Computed values

| Crystal | Space group | Functional | Calculated density [g/cc] | ⟨d_NN⟩ [Å] | Lattice parameter a [Å] | Cell parameter along the b axis [Å] | Unit-cell parameter c [Å] | d_avg (Cl site to first-shell neighbours) [Å] |
|---|---|---|---|---|---|---|---|---|
| orthorhombic SrMgCl₄ | No. 36 | PBE | 2.694 | 2.590 | 4.916 | 18.53 | 6.864 | 2.510 |